{"formula": "GaAlPAs", "sg": "Pmm2", "case": "(100) in-plane biaxial strain of +0.75%", "xc": "GW (G0W0 from r2SCAN)", "computed Eg^dir [eV]": 2.258}
{"formula": "YSe2", "sg": "P4/nmm", "xc": "DFT-r2SCAN", "electronic density of states near the Fermi level (within about 0.2 eV) [states/eV per atom]": 0.137}
{"formula": "Pb4CdS3Se2", "sg": "R3m", "case": "(11-20) in-plane biaxial strain of +0.75%", "xc": "DFT-HSE06", "average volume per atom [A^3/atom]": 26}
{"formula": "NbNiAs", "sg": "P-62m", "xc": "DFT-PBEsol", "electronic density of states near the Fermi level (within about 0.2 eV) [states/eV per atom]": 0.643, "shear modulus (VRH average) [GPa]": 75.31, "polycrystalline Young's modulus (Hill) [GPa]": 201.4, "elastic stiffness c11 [GPa]": 305.3, "elastic stiffness c12 [GPa]": 129.2, "elastic stiffness c13 [GPa]": 182.3}